DFT results

Crystal & Space group & Functional & Result \\
\hline
TaFe3B2 & P6/mmm, hexagonal & DFT (r2SCAN) & ρλ along the worst axis 17.2 ×10⁻¹⁶ Ω m² \\
In5Al & P4/mmm, tetragonal & DFT (r2SCAN) & ρλ along the worst axis 9.06 ×10⁻¹⁶ Ω m² \\
MgNi2In4 & R-3m, rhombohedral & DFT (r2SCAN) & ρλ along the worst axis 22.3 ×10⁻¹⁶ Ω m² \\
ZrTa2Nb6 & C2/m, monoclinic & DFT (r2SCAN) & ρλ along the worst axis 8.02 ×10⁻¹⁶ Ω m² \\
BaLaPt2 & R-3m, rhombohedral & DFT (r2SCAN) & ρλ along the worst axis 17.7 ×10⁻¹⁶ Ω m² \\
La3AsTe2 & C2/m, monoclinic & r²SCAN+rVV10 & ρλ along the worst axis 29.0 ×10⁻¹⁶ Ω m² \\
Li2Pt & P6/mmm, hexagonal & DFT (r2SCAN) & ρλ along the worst axis 26.3 ×10⁻¹⁶ Ω m² \\
BaTl4 & C2/m, monoclinic & DFT (r2SCAN) & ρλ along the worst axis 37.2 ×10⁻¹⁶ Ω m² \\
CeCuSn & P63/mmc, hexagonal & DFT (r2SCAN) & ρλ along the worst axis 177 ×10⁻¹⁶ Ω m²; degree of spin polarization of the current 3 % \\
YNi & Cmcm, orthorhombic & DFT (r2SCAN) & ρλ along the worst axis 20.8 ×10⁻¹⁶ Ω m² \\
Y2Ir2Cu & C2/c, monoclinic & DFT (r2SCAN) & ρλ along the worst axis 30.5 ×10⁻¹⁶ Ω m² \\
Mg5ZrZn6 & Cmmm, orthorhombic & DFT (r2SCAN) & ρλ along the worst axis 19.6 ×10⁻¹⁶ Ω m² \\
NiIrO4 & I41md, tetragonal & r²SCAN+U & ρλ along the worst axis 42.0 ×10⁻¹⁶ Ω m²; degree of spin polarization of the current 16 % \\
Ca4Ni4Sn3 & Cmcm, orthorhombic & DFT (r2SCAN) & ρλ along the worst axis 123 ×10⁻¹⁶ Ω m² \\
LaYPdGa & Amm2, orthorhombic & DFT (r2SCAN) & ρλ along the worst axis 32.6 ×10⁻¹⁶ Ω m² \\
Tm2Os3Ga10 & P4/mbm, tetragonal & DFT (r2SCAN) & ρλ along the worst axis 75.8 ×10⁻¹⁶ Ω m² \\
Sn5Se7 & C2/m & r²SCAN+rVV10 & ρλ along the worst axis 262 ×10⁻¹⁶ Ω m² \\
La6BiAs3P2 & C2/m, monoclinic & r²SCAN+rVV10 & ρλ along the worst axis 374 ×10⁻¹⁶ Ω m² \\
Sr2IrZn3 & Fmmm, orthorhombic & DFT (r2SCAN) & ρλ along the worst axis 47.8 ×10⁻¹⁶ Ω m² \\
Hf2ZrSb & Cmcm, orthorhombic & DFT (r2SCAN) & ρλ along the worst axis 30.9 ×10⁻¹⁶ Ω m² \\
La4ScZn5 & P4/mmm, tetragonal & DFT (r2SCAN) & ρλ along the worst axis 50.5 ×10⁻¹⁶ Ω m²; degree of spin polarization of the current -12 % \\
Pd8GaTe2 & Immm, orthorhombic & DFT (r2SCAN) & ρλ along the worst axis 25.0 ×10⁻¹⁶ Ω m² \\
Ag2ICl4 & C2/m, monoclinic & r²SCAN+rVV10 & ρλ along the worst axis 313 ×10⁻¹⁶ Ω m² \\
Ce2USe4 & I-42d, tetragonal & r²SCAN+rVV10 & ρλ along the worst axis 89.6 ×10⁻¹⁶ Ω m²; degree of spin polarization of the current 79 % \\
BaNiGa6 & P4/mmm & DFT (r2SCAN) & ρλ along the worst axis 35.9 ×10⁻¹⁶ Ω m² \\
YScPtAg & P4mm, tetragonal & DFT (r2SCAN) & ρλ along the worst axis 10.6 ×10⁻¹⁶ Ω m² \\
Cr6CN2 & P-31m, trigonal & DFT (r2SCAN) & ρλ along the worst axis 25.8 ×10⁻¹⁶ Ω m² \\
CaYMn2O6 & Pmc21 & r²SCAN+U & ρλ along the worst axis 40.6 ×10⁻¹⁶ Ω m²; degree of spin polarization of the current 100 % \\
Y4Sb2AsTe & P2/m, monoclinic & r²SCAN+rVV10 & ρλ along the worst axis 30.4 ×10⁻¹⁶ Ω m² \\
CaHfZrIr2 & I-4m2, tetragonal & DFT (r2SCAN) & ρλ along the worst axis 20.2 ×10⁻¹⁶ Ω m² \\
SrCoGa2 & Cmcm, orthorhombic & DFT (r2SCAN) & ρλ along the worst axis 41.0 ×10⁻¹⁶ Ω m² \\
Ni2PdCu5 & C2/m & DFT (r2SCAN) & ρλ along the worst axis 9.69 ×10⁻¹⁶ Ω m² \\